Simulation summary

Compound; Space group; Theory; Distance to the next valence band [eV]
CeBr2Cl2; P2/c; r2SCAN+rVV10; 0.00
CaKCsI4; I4mm; r2SCAN+rVV10; 0.03